Relaxed structures from a DFT study of B on Ga's site at the As core of the 90° Shockley partial in GaAs (F-43m)

They can include metastable forms and reference structures, such as a clean host or a free molecule. Learned potentials proposed many of the starting structures, and made any amorphous part.

The defect in the dipole's cell (As288BGa287, charge -2), relaxed in r2SCAN:
576
Lattice="19.6274 -19.6999 0.0151 21.968 19.6999 -0.0305 0 0 16.0337" pbc="T T T"
As 20.431 -16.828 0.028
Ga 22.721 -16.003 0.022
As 15.683 -13.527 0.024
As 22.62 -13.547 0.014
Ga 18.001 -12.709 0.02
As 10.98 -10.272 0.024
As 17.967 -10.248 0.014
Ga 20.286 -9.434 0.008
As 20.316 -6.977 0.005
Ga 22.633 -6.155 -0.002
Ga 29.461 -6.244 0.001
Ga 8.592 -6.125 0.023
Ga 15.698 -6.139 0.003
As 29.478 -3.833 -0.004
As 8.498 -3.666 0.025
As 36.136 -3.685 0.025
Ga 3.799 -2.873 0.026
Ga 18.188 -2.865 -0.002
As 18.535 -0.42 -0.002
As 38.038 -0.41 0.005
Ga 1.095 0.411 0.04
Ga 35.651 0.41 0.032
As 21.156 2.871 -0.008
As 35.448 2.874 0.032
As 14.366 3.004 -0.01
Ga 30.675 3.42 0.015
Ga 23.499 3.693 -0.008
Ga 37.759 3.713 0.008
Ga 16.648 3.759 -0.003
As 30.643 5.974 0.002
As 16.712 6.196 0.001
As 23.595 6.153 -0.006
Ga 32.94 6.929 0.002
Ga 19.006 7.003 -0.006
Ga 25.932 6.953 -0.004
As 25.954 9.419 -0.001
As 19.016 9.453 0
Ga 14.418 10.233 0.019
Ga 28.285 10.232 0.01
Ga 21.317 10.27 -0.005
As 21.268 12.726 -0.002
As 28.248 12.703 0
Ga 23.574 13.54 -0.005
Ga 16.632 13.554 0.004
As 23.46 15.996 -0.008
Ga 18.782 16.839 0.004
Ga 31.695 -2.854 0.051
As 3.439 -0.421 0.091
Ga 7.907 0.395 0.066
As 14.373 12.673 0.053
Ga 13.89 0.622 0.27
Ga 11.646 0.611 1.306
Ga 12.173 -6.054 1.948
As 12.236 -3.57 1.857
As 28.994 -0.565 1.923
Ga 24.321 0.409 1.942
As 10.976 2.934 1.897
Ga 8.707 7.015 1.944
As 16.982 -16.81 2.036
Ga 19.283 -15.989 2.032
As 19.17 -13.534 2.023
As 26.049 -13.508 1.991
Ga 14.501 -12.709 2.032
Ga 21.473 -12.72 2.016
As 21.432 -10.266 2.01
As 28.306 -10.255 1.983
As 14.48 -10.235 2.018
Ga 30.617 -9.493 1.995
Ga 9.818 -9.406 2.031
Ga 16.81 -9.417 2.021
Ga 23.732 -9.442 2.007
As 30.592 -7.072 1.994
As 16.842 -6.952 2.023
As 23.75 -6.996 2.002
As 9.825 -6.908 2.022
Ga 26.052 -6.193 1.992
Ga 19.178 -6.144 2.013
As 26.126 -3.755 1.985
As 5.018 -3.68 2.037
As 19.302 -3.686 2.016
Ga 21.642 -2.856 1.999
Ga 28.402 -2.909 1.969
Ga 14.681 -2.807 1.981
As 21.961 -0.408 1.991
Ga 17.504 0.415 2.03
Ga 39.23 0.43 1.979
As 4.24 2.868 2.01
As 17.724 2.875 2.001
As 24.665 2.859 1.982
Ga 27.062 3.637 1.979
Ga 20.032 3.702 1.999
Ga 34.226 3.665 2.038
Ga 6.494 3.751 1.967
Ga 13.218 3.826 1.968
As 27.108 6.112 1.991
As 34.146 6.137 2.012
As 13.273 6.245 1.996
As 20.133 6.16 1.998
Ga 29.475 6.867 2.008
Ga 15.575 7.002 2.005
Ga 22.446 6.984 1.998
As 15.573 9.439 2.015
As 22.472 9.444 2
As 29.479 9.378 2.003
Ga 17.858 10.272 1.999
Ga 24.791 10.261 2
As 17.805 12.723 1.996
As 24.756 12.725 2.001
Ga 20.095 13.542 1.999
Ga 27.077 13.556 2.005
As 19.974 15.995 1.99
Ga 22.26 16.819 1.99
As 21.93 19.275 1.99
Ga 32.84 -6.172 2.054
As 32.758 -3.723 2.093
Ga 35.007 -2.87 2.054
Ga 7.338 -2.798 2.072
As 15.212 -0.396 2.06
As 34.591 -0.438 2.098
Ga 32.118 0.304 2.092
Ga 4.642 0.418 2.078
As 31.893 2.767 2.095
As 7.027 -0.343 2.211
As 11.754 -0.36 3.637
Ga 27.731 0.315 3.777
Ga 11.187 -2.75 3.917
Ga 9.862 3.803 3.927
As 9.85 6.234 3.941
As 20.44 -16.825 4.036
Ga 22.731 -15.999 4.033
As 15.7 -13.519 4.032
As 22.621 -13.547 4.021
Ga 18.014 -12.705 4.028
Ga 24.911 -12.723 4.01
As 10.983 -10.261 4.036
As 24.865 -10.278 4.007
As 17.978 -10.247 4.021
Ga 27.16 -9.474 3.993
Ga 13.305 -9.384 4.015
Ga 20.294 -9.433 4.016
As 20.326 -6.977 4.012
As 27.155 -7.046 3.995
As 13.32 -6.894 3.991
Ga 29.462 -6.314 3.999
Ga 15.677 -6.104 4.026
Ga 22.638 -6.15 4.005
Ga 8.669 -6.009 4.032
As 29.446 -3.914 3.952
As 22.755 -3.697 4.002
As 36.202 -3.728 4.016
As 15.774 -3.638 4.033
As 8.693 -3.499 4.039
Ga 3.772 -2.885 4.028
Ga 25.073 -2.876 3.982
Ga 18.159 -2.844 4.019
As 3.431 -0.428 4.027
As 25.387 -0.433 3.957
As 38.184 -0.409 4.007
Ga 1.107 0.416 4.009
Ga 14.056 0.4 4.048
Ga 20.871 0.423 4.026
Ga 35.861 0.442 3.963
As 28.2 2.766 3.986
As 14.291 2.874 3.955
As 21.168 2.876 4
As 35.467 2.885 4.032
As 7.578 2.996 3.996
Ga 16.587 3.692 3.998
Ga 23.512 3.695 3.984
Ga 37.776 3.724 4.013
As 30.63 6.027 4.045
As 16.684 6.15 4.004
As 23.608 6.16 3.995
Ga 32.95 6.943 4.019
Ga 12.141 7.026 3.999
Ga 18.984 6.976 3.999
Ga 25.947 6.97 3.991
As 19.003 9.432 3.999
As 25.975 9.444 3.999
As 12.128 9.452 4.001
Ga 14.422 10.252 4.01
Ga 21.305 10.257 4.003
Ga 28.313 10.27 3.998
As 14.385 12.691 4.018
As 21.258 12.713 4.001
As 28.307 12.763 4
Ga 16.663 13.525 4.008
Ga 23.563 13.53 4.002
As 23.44 15.986 3.997
Ga 18.832 16.829 4.002
As 18.521 -0.4 4.078
Ga 30.637 3.506 4.084
Ga 31.653 -3.003 4.17
Ga 8.065 0.605 4.299
As 31.275 -0.596 4.576
Ga 10.306 0.598 5.333
As 28.95 -0.595 5.691
Ga 28.47 -2.991 5.943
As 10.945 2.922 5.908
Ga 19.285 -15.99 6.045
As 19.174 -13.533 6.036
As 26.047 -13.506 6.029
Ga 14.514 -12.698 6.032
Ga 21.479 -12.717 6.029
As 21.439 -10.26 6.022
As 28.31 -10.259 5.997
As 14.487 -10.229 6.016
Ga 30.61 -9.471 6.022
Ga 9.818 -9.396 6.035
Ga 16.817 -9.418 6.023
Ga 23.74 -9.433 6.009
As 16.852 -6.958 6.015
As 23.763 -6.983 6.009
As 30.603 -7.046 6.022
As 9.823 -6.903 6.036
Ga 26.071 -6.182 5.999
Ga 19.186 -6.146 6.015
Ga 12.17 -6.05 6.014
As 4.989 -3.712 6.026
As 19.314 -3.691 6.01
As 26.156 -3.736 5.991
As 12.223 -3.562 6.012
Ga 21.653 -2.859 6.005
Ga 35.078 -2.916 6.022
Ga 7.295 -2.818 6.022
As 34.863 -0.452 5.975
As 22.004 -0.414 6.011
Ga 24.34 0.425 5.975
Ga 39.31 0.433 6.005
As 4.235 2.872 6.027
As 17.704 2.873 6.008
As 24.652 2.874 5.992
Ga 13.236 3.718 5.969
Ga 20.026 3.696 6
Ga 27.028 3.661 5.959
Ga 34.258 3.685 6.048
Ga 6.499 3.752 6.026
As 27.098 6.133 5.998
As 13.26 6.168 5.986
As 20.127 6.158 6.005
As 34.165 6.152 6.023
Ga 29.447 6.934 6.016
Ga 8.712 7.005 5.962
Ga 15.553 6.984 6.003
Ga 22.446 6.975 5.999
As 15.562 9.43 6.011
As 22.468 9.436 6.006
As 29.467 9.422 6.013
Ga 17.86 10.244 6.005
Ga 24.788 10.248 6.004
As 17.82 12.689 6.002
As 24.744 12.709 6.006
Ga 20.104 13.534 6.01
Ga 27.064 13.529 6.001
As 19.994 15.989 6.006
Ga 22.279 16.821 6.01
As 22.012 19.285 6.015
As 16.981 -16.813 6.051
Ga 32.895 -6.258 6.064
As 32.858 -3.831 6.109
Ga 14.636 -2.776 6.06
As 6.74 -0.406 6.103
Ga 4.456 0.406 6.071
Ga 17.328 0.427 6.074
As 31.945 2.78 6.127
As 14.932 -0.326 6.199
Ga 32.587 0.377 6.378
As 10.192 -0.389 7.645
Ga 27.957 0.393 7.848
Ga 10.805 -2.777 7.92
As 25.537 -0.42 7.924
Ga 9.876 3.771 7.928
Ga 22.728 -15.997 8.043
As 15.688 -13.526 8.042
As 22.63 -13.539 8.034
Ga 18.007 -12.706 8.04
Ga 24.91 -12.677 8.021
As 10.982 -10.252 8.044
As 17.973 -10.245 8.032
As 24.881 -10.233 8.016
Ga 13.313 -9.413 8.023
Ga 20.293 -9.428 8.026
Ga 27.185 -9.43 8
As 20.327 -6.969 8.023
As 27.202 -6.985 8.006
As 13.351 -6.94 7.997
Ga 29.506 -6.19 8.018
Ga 8.589 -6.122 8.042
Ga 15.7 -6.135 8.022
Ga 22.646 -6.145 8.014
As 36.219 -3.781 8.012
As 8.493 -3.664 8.043
As 15.828 -3.678 8.014
As 22.774 -3.686 8.009
As 29.562 -3.738 8.003
Ga 3.8 -2.878 8.05
Ga 18.19 -2.86 8.017
Ga 25.103 -2.858 7.99
As 18.545 -0.416 8.016
As 38.237 -0.429 8.019
Ga 20.875 0.425 7.997
Ga 35.936 0.388 7.963
As 28.213 2.84 7.963
As 35.461 2.831 8.043
As 7.632 2.876 8.007
As 21.16 2.877 8.007
As 14.366 3.003 8.005
Ga 23.503 3.698 7.998
Ga 37.765 3.714 8.031
Ga 16.647 3.764 8.01
As 30.618 6.09 8.029
As 9.843 6.205 7.961
As 16.711 6.202 8.01
As 23.595 6.157 8.009
Ga 12.14 6.987 7.988
Ga 19.006 7.007 8.012
Ga 25.934 6.953 8.009
Ga 32.948 6.956 8.022
As 12.131 9.416 7.996
As 25.952 9.42 8.014
As 19.014 9.456 8.018
Ga 14.426 10.22 8.027
Ga 28.282 10.232 8.026
Ga 21.317 10.268 8.014
As 21.267 12.723 8.019
As 28.245 12.704 8.017
Ga 16.678 13.481 8.011
Ga 23.575 13.537 8.017
As 23.459 15.993 8.019
Ga 18.84 16.805 8.018
As 20.441 -16.826 8.053
As 3.452 -0.424 8.124
Ga 1.115 0.413 8.088
Ga 7.899 0.393 8.085
Ga 30.615 3.603 8.059
As 14.396 12.654 8.058
Ga 31.876 -3.016 8.185
Ga 13.888 0.622 8.286
As 32.444 -0.634 8.679
Ga 11.644 0.609 9.321
As 34.688 -0.608 9.815
As 12.235 -3.569 9.874
As 28.812 -0.471 9.947
Ga 24.369 0.417 9.949
As 10.976 2.932 9.913
As 19.173 -13.533 10.042
As 26.049 -13.507 10.009
Ga 14.473 -12.744 10.045
Ga 21.478 -12.714 10.035
As 14.467 -10.26 10.034
As 21.441 -10.258 10.028
As 28.305 -10.256 10.001
Ga 30.613 -9.498 10.01
Ga 16.8 -9.43 10.037
Ga 23.743 -9.428 10.023
As 30.598 -7.074 10.012
As 16.839 -6.961 10.039
As 23.771 -6.976 10.018
As 9.824 -6.905 10.041
Ga 26.078 -6.164 10.008
Ga 12.172 -6.052 9.967
Ga 19.176 -6.147 10.028
As 19.308 -3.686 10.029
As 26.173 -3.71 10.002
Ga 35.097 -3.022 10.032
Ga 21.65 -2.852 10.01
Ga 28.484 -2.923 10.009
Ga 14.68 -2.805 9.997
As 21.994 -0.406 9.998
Ga 17.504 0.42 10.043
As 4.243 2.868 10.032
As 17.726 2.88 10.015
As 24.662 2.866 9.998
Ga 27.047 3.641 10.009
Ga 34.163 3.572 10.032
Ga 20.034 3.706 10.016
Ga 6.496 3.751 9.986
Ga 13.218 3.823 9.983
As 27.105 6.116 10.013
As 34.108 6.075 10.02
As 13.275 6.24 10.012
As 20.132 6.165 10.018
Ga 8.706 7.013 9.962
Ga 15.578 6.995 10.019
Ga 22.448 6.983 10.017
As 15.577 9.43 10.03
As 22.47 9.444 10.021
As 29.471 9.399 10.035
Ga 17.862 10.264 10.029
Ga 24.791 10.256 10.022
As 17.809 12.714 10.041
As 24.754 12.721 10.024
Ga 20.099 13.533 10.027
Ga 27.075 13.551 10.027
As 19.978 15.986 10.035
Ga 22.262 16.815 10.025
As 21.936 19.273 10.044
As 16.988 -16.816 10.057
Ga 19.289 -15.988 10.055
Ga 9.817 -9.401 10.055
Ga 32.884 -6.298 10.107
As 5.016 -3.684 10.061
Ga 7.336 -2.799 10.093
As 15.213 -0.395 10.075
Ga 4.643 0.417 10.11
Ga 39.237 0.425 10.061
As 31.73 2.772 10.107
Ga 29.459 6.899 10.06
As 32.853 -3.877 10.21
As 7.027 -0.344 10.235
Ga 31.076 0.394 10.404
As 11.756 -0.361 11.653
Ga 11.188 -2.75 11.935
Ga 9.863 3.799 11.943
As 15.674 -13.547 12.045
As 22.622 -13.545 12.039
Ga 17.996 -12.72 12.043
Ga 24.913 -12.718 12.027
As 17.968 -10.26 12.036
As 24.869 -10.271 12.024
Ga 27.164 -9.463 12.01
Ga 13.299 -9.395 12.031
Ga 20.287 -9.44 12.031
As 20.323 -6.982 12.026
As 27.164 -7.028 12.013
As 13.318 -6.903 12.006
Ga 29.472 -6.293 12.014
Ga 22.638 -6.151 12.019
Ga 15.675 -6.109 12.04
As 29.478 -3.875 12.003
As 22.757 -3.697 12.011
As 15.773 -3.641 12.047
Ga 25.076 -2.875 12.005
Ga 18.158 -2.844 12.03
As 25.381 -0.429 11.996
As 38 -0.422 12.003
Ga 20.88 0.421 12.031
Ga 27.713 0.357 11.959
Ga 35.577 0.398 12.022
As 28.182 2.794 12.035
As 14.292 2.874 11.972
As 21.17 2.874 12.016
As 35.423 2.854 12.022
As 7.579 2.993 12.013
Ga 16.589 3.692 12.015
Ga 23.514 3.691 12.013
Ga 37.752 3.694 12.015
As 16.684 6.149 12.024
As 9.85 6.229 11.956
As 23.608 6.156 12.016
Ga 32.94 6.922 12.036
Ga 12.14 7.018 12.013
Ga 18.983 6.977 12.023
Ga 25.949 6.96 12.023
As 12.127 9.441 12.014
As 19.001 9.434 12.031
As 25.976 9.436 12.022
Ga 14.434 10.204 12.043
Ga 21.304 10.256 12.027
Ga 28.31 10.272 12.033
As 21.255 12.713 12.033
As 28.306 12.763 12.025
Ga 23.561 13.528 12.026
As 23.437 15.984 12.029
Ga 18.806 16.833 12.034
As 20.443 -16.826 12.058
Ga 22.733 -15.998 12.052
As 10.98 -10.278 12.051
Ga 8.669 -6.01 12.052
As 36.176 -3.716 12.099
As 8.694 -3.5 12.057
Ga 3.77 -2.886 12.054
As 3.422 -0.429 12.06
As 18.525 -0.401 12.086
Ga 1.094 0.413 12.058
Ga 14.057 0.4 12.063
As 30.619 6.027 12.093
As 14.404 12.628 12.079
Ga 16.655 13.528 12.055
Ga 31.703 -2.994 12.207
Ga 30.627 3.51 12.163
Ga 8.071 0.603 12.317
As 31.288 -0.562 12.697
Ga 10.311 0.598 13.351
As 28.923 -0.595 13.853
As 10.947 2.922 13.926
As 19.162 -13.542 14.049
As 26.044 -13.51 14.044
Ga 14.488 -12.732 14.049
Ga 21.469 -12.724 14.043
As 14.474 -10.255 14.03
As 21.431 -10.267 14.037
As 28.302 -10.268 14.012
Ga 30.602 -9.487 14.03
Ga 16.805 -9.433 14.038
Ga 23.732 -9.439 14.025
As 30.579 -7.069 14.037
As 16.845 -6.97 14.029
As 23.753 -6.99 14.024
Ga 19.179 -6.154 14.029
Ga 26.058 -6.186 14.018
Ga 12.169 -6.055 14.029
As 4.994 -3.712 14.044
As 19.307 -3.698 14.021
As 26.129 -3.74 14.014
As 12.224 -3.565 14.027
Ga 28.439 -3 14.003
Ga 21.645 -2.866 14.018
Ga 7.299 -2.818 14.04
As 21.986 -0.42 14.025
Ga 24.314 0.419 14.017
Ga 39.162 0.417 14.024
As 4.236 2.871 14.043
As 17.704 2.871 14.025
As 24.648 2.866 14.024
Ga 27.03 3.645 14.037
Ga 13.238 3.718 13.986
Ga 20.026 3.69 14.018
Ga 6.5 3.75 14.042
As 27.101 6.119 14.033
As 34.136 6.097 14.035
As 13.26 6.167 14.004
As 20.128 6.153 14.023
Ga 8.708 6.998 13.976
Ga 15.556 6.973 14.03
Ga 22.445 6.971 14.02
As 22.469 9.432 14.025
As 29.468 9.408 14.042
Ga 24.788 10.245 14.024
Ga 17.852 10.257 14.036
As 24.746 12.706 14.024
Ga 20.09 13.547 14.035
Ga 27.065 13.531 14.022
As 19.968 16.005 14.041
Ga 22.256 16.829 14.032
As 21.916 19.286 14.028
As 16.959 -16.818 14.058
Ga 19.271 -15.999 14.055
Ga 9.818 -9.407 14.053
As 9.825 -6.911 14.052
Ga 32.867 -6.289 14.085
Ga 14.637 -2.778 14.074
Ga 34.946 -2.849 14.067
As 6.747 -0.407 14.121
As 34.437 -0.37 14.05
Ga 4.465 0.406 14.088
Ga 17.329 0.424 14.085
As 31.993 2.494 14.098
Ga 34.211 3.614 14.056
Ga 29.454 6.914 14.07
As 15.566 9.416 14.051
As 17.804 12.712 14.051
As 32.793 -3.873 14.16
As 14.933 -0.327 14.214
B 32.418 0.313 14.208
As 10.198 -0.389 15.661
Ga 10.809 -2.778 15.936
As 31.397 -0.43 15.891
Ga 9.877 3.772 15.945
Ga 24.901 -12.69 16.036
As 24.864 -10.252 16.032
Ga 27.165 -9.457 16.015
Ga 13.309 -9.423 16.036
As 27.164 -7.024 16.021
As 13.349 -6.946 16.011
As 15.827 -3.682 16.029
As 22.746 -3.7 16.026
Ga 25.065 -2.871 16.02
As 25.467 -0.439 15.973
Ga 27.89 0.297 16
Ga 20.862 0.421 16.014
As 28.224 2.764 16.009
As 7.634 2.877 16.023
As 9.843 6.206 15.977
Ga 12.14 6.989 16.005
As 12.128 9.418 16.011
